compound  space group  system  method  mean atomic volume [Å^3/atom]
Co4Pt2TiNiAl8  No. 44  +2% biaxial strain parallel to (001)  PBE  13.4